DFT results

At the r2SCAN-D4//ωB97X-D3(BJ) level, the product complex of the gas-phase ligand exchange Ir(CH2CHCH2)(CO)3 + Si2H6 → IrH(CO)3 + CH2CHCH2SiH2SiH3 (singlet) (remark: not checked against measurements) shows a relative enthalpy at 298 K (vs. separated reactants) of -67.6 kJ mol⁻¹.
At the TASK on r2SCAN+rVV10 geometries level, a short-circuited Pt(001)/PbTiO3(001)/Pt(001) capacitor with a tetragonal P4mm film (17 cation planes thick, ending in PbO, fcc Pt strained to fit the film, abrupt single-domain model, with La in place of all the outermost cations at its top interface, polarized away from the top interface) (remark: not checked against measurements; a band edge is near the Fermi level in r2SCAN+rVV10, so carriers may spill into the film) shows an out-of-plane electric field in the film (negative when opposite to the polarization) of -2.9 MV/cm.
According to LDA + Kubo-Greenwood on PBEsol geometries, randomly placed Ti atoms on Si sites in TiSi (Pnma) (12.0 per 100 lattice sites, or 24% of the Si sites, atoms at rest, averaged over directions) (remark: not checked against measurements; may be somewhat high, as the method gives the perfect crystal a resistivity too; the host has few or slow carriers, so it may be off severalfold; run without spin, though such a defect may be magnetic; the lattice partly rebuilt itself on relaxing; a cell changed shape, which a film might not allow) has a ρ_0 of 178 μΩ-cm and a concentration-normalised residual resistivity of the defects of 15 μΩ cm per % of sites.
At the LAK on r2SCAN geometries level, an O atom (bonded to 1 In, 1 Ga and 1 Zn; 2.84 Å from the defect) at an O vacancy (charge +2; the missing O was bonded to 1 In and 3 Zn; nearest metals Zn at 2.2 Å, In at 2.3 Å, Zn at 2.5 Å, Zn at 2.5 Å and Zn at 3.4 Å) in amorphous oxide with a metal composition of In:Ga:Zn = 3:1:2 (remark: such values missed their lab check; a learned potential made the glass) shows a ¹⁷O NMR quadrupolar coupling parameter C_Q of 4.41 MHz.
At the HSE06 ΔSCF on r2SCAN+rVV10 geometries level, a Hf atom (in C9H17HfN2; bonded to 2 N and 5 C, and to 2 O of the surface) of the adsorbed product of the step O-H* + HfCp(NMe2)3 → O-Hf(C5H5)(NMe2)2* + HNMe2 on hydroxylated m-HfO2(-111) slab with 2.3 singly coordinated and 2.3 bridge-bonded OH groups per nm² of surface (coverage 0.76 × 10¹⁴ cm⁻²) (remark: its lab check passed, but had no case like this; its calibration, in a metal, may not carry over; the product may have lower forms; less sure for a transition metal in a compound) shows a BE(Hf 4f7/2) relative to E_vac of the surface prior to adsorption (single-line experimental calibration) of 21.01 eV.
According to rev-vdW-DF2, adsorbed CH3OH on Rh(111) with preadsorbed Cl at 6.0 atoms/nm² (1.01 nm² surface supercell) has a d(O_ads–Rh_surf), shortest of 2.22 Å, a longest C–H bond in the adsorbed species of 1.10 Å, a C–O bond length in the adsorbate of 1.45 Å and an O–H bond length in the adsorbate of 0.98 Å.
According to r2SCAN-D4//PBE0-D3(BJ), the gas-phase reaction CH3C(O)NCH2 → CH2CO + CH2NH (remark: not checked against measurements) has an enthalpy of reaction at 298 K of 119.5 kJ mol⁻¹.
At the ωB97M-V//ωB97X-D3(BJ) level, the gas-phase dissociation SnMe2F⁺ → SnMeF⁺ + CH3 (remark: not checked against measurements) shows a dissociation energy (T = 0 K) of 2.92 eV.
At the RPBE//rev-vdW-DF2 level, CN on Ni(111) (0.85 nm² surface supercell) (remark: not checked against measurements) shows an average formation energy per adsorbate at a coverage of 1.2 nm⁻², relative to gas-phase CH4, NH3 and H2 of 2.84 eV, an average formation energy per adsorbate at a coverage of 2.4 nm⁻², relative to gas-phase CH4, NH3 and H2 of 2.87 eV, an average formation energy per adsorbate at a coverage of 3.5 nm⁻², relative to gas-phase CH4, NH3 and H2 of 2.88 eV, an average formation energy per adsorbate at a coverage of 4.7 nm⁻², relative to gas-phase CH4, NH3 and H2 of 2.92 eV and an average formation energy per adsorbate at a coverage of 11.8 nm⁻², relative to gas-phase CH4, NH3 and H2 of 3.71 eV.
According to r2SCAN, a Zn atom (neighbours O at 1.85, 1.86 and 2.00 Å; nearest metal Ga at 3.13 Å; 4.3 Å from the defect) at interstitial H (charge 0; as H on metal; nearest metals In at 1.8 Å, Ga at 3.0 Å, Ga at 3.6 Å, Zn at 3.6 Å and Zn at 4.3 Å) in low-density a-InGaZnO4 (ρ = 4.75 g/cm³) (remark: a learned potential made the glass; the structure isn't a minimum in HSE06; the isotropic part lacks core polarization; this form is never the stable one in HSE06) has a ⁶⁷Zn Fermi contact coupling constant of -15.1 MHz, a smallest-magnitude principal value of the ⁶⁷Zn hyperfine tensor of -11.4 MHz, a principal ⁶⁷Zn hyperfine coupling constant of intermediate magnitude of -14.0 MHz and a largest-magnitude ⁶⁷Zn A-tensor principal component of -19.8 MHz.
According to HSE06, a defect pair of substitutional Ga and substitutional Sn in diamond cubic elemental silicon (charge 0, spin 1/2, about C3v symmetry, nucleus: Si with 4 Si at 2.35 to 2.36 Å, 7.74 Å from the atom with the most spin, mean of 3 alike) (remark: probably depends on the cell's size; the isotropic part lacks core polarization) has an isotropic HFCC of ²⁹Si of -3.02 MHz and an anisotropic ²⁹Si hyperfine constant b (A∥ = a + 2b) of -1.77 MHz.
At the ωB97X-D3(BJ) (ωB97X-V for some structures) level, the gas-phase reaction Ru(tmm)(CO)2 + C6H5OH → RuH(OC6H5)(tmm)(CO)2 (second reactant: a molecular model of a phenolic hydroxyl; surface modeled: an oxidised carbon mask, or a resist; tmm: trimethylenemethane) (remark: a species has a lower, rearranged form; a species is a high-lying triplet, not what would really form) shows an entropy change of the reaction at 298 K and 1 bar of -141.9 J/(mol K) and a zero-point vibrational energy contribution to the heat of reaction of -19.7 kJ mol⁻¹.
According to r2SCAN, an O atom (bonded to 2 In and 1 Ga; 3.37 Å from the defect) at an O vacancy holding one H (charge -1; as H on metal; the missing O was bonded to 2 In and 1 Ga; nearest metals In at 1.4 Å, In at 1.9 Å, Ga at 2.2 Å, In at 3.4 Å and In at 3.4 Å) in non-crystalline In-Ga oxide of metal composition In:Ga = 2:1 (remark: not checked against measurements; a learned potential made the glass; metals trap two of the electrons, and in HSE06 such forms are almost never as stable as charge +1; without the cell's charged background, about 0.2 eV higher per unit of positive charge; with the core hole its sign may differ) has an initial-state O 1s binding energy relative to the average for oxygen in the defect-free film of -0.30 eV and an initial-state ΔBE(O 1s) vs. the same atom without the defect of -0.16 eV.
At the r2SCAN ΔSCF on r2SCAN+rVV10 geometries level, a surface O atom (bonded to Zr, and to Hf of the adsorbate; accepting an H bond from O; 0.3 Å above the adsorbate-free surface's top heavy atom) beside the adsorbed product of the step O-Hf(C5H5)(NMe2)2* + H2O → O-Hf(C5H5)(NMe2)(OH)* + HNMe2 (earlier: HfCp(NMe2)3 binds at O-H and loses NMe2 as HNMe2) on OH-terminated m-ZrO2(-111) (4.5 bridging OH nm⁻²) (coverage 0.75 × 10¹⁴ cm⁻²) (remark: its lab check passed, but had no case like this; the product may have lower forms) shows a BE(O 1s) relative to E_vac of the surface prior to adsorption (single-line experimental calibration) of 534.21 eV, an O 1s chemical shift referenced to the substrate's own O 1s line of -0.45 eV, an O 1s initial-state shift vs. the substrate line of -0.47 eV and a ΔBE_final(O 1s) vs. substrate peak of 0.02 eV.
At the r2SCAN level, C at a (10-12)[1-210] STGB in hcp Ru (at interstitial sites, 1.46 atoms nm⁻² of solute) shows a minimum C–Ru separation of 1.99 Å, a Bader charge of the C solute of -0.86 e and a solute-induced expansion normal to the boundary (relative to the clean boundary) of 0.07 Å.
At the HSE06 on r2SCAN+rVV10 geometries level, HfO2 (polar orthorhombic, Pca2_1) co-doped with Al on 6.25% and Si on 3.12% of cation sites, with charge-compensating vacancies on 1.56% of the O sublattice (stress-free, one Hf29Al2SiO63 SQS, homogeneous ferroelectric reversal, oxygen shifting across the cation planes via the Pbcm phase) shows a theoretical energy band gap (at the transition state) of 5.20 eV.